At the DFT (PBEsol) level, interstitial Li in C (Fd-3m) (neutral, 1 unpaired electron) (remark: from a small supercell, whose images affect the defect strongly) shows a shortest Li–C distance around Li (×2) of 1.62 Å, a harmonic lithium–carbon stretch constant for the 2 closest carbon atoms of 16.7 eV/Å², a d(Li–C) for the 3rd–4th nearest C atoms of 1.68 Å, a Li–C stretching force constant for the 3rd to 4th nearest C atoms of 13.0 eV/Å², an interatomic distance r(Li–C) to the 5th closest C atom of 1.79 Å and a bond-stretching force constant k between Li and its 5th closest C atom of 8.3 eV/Å².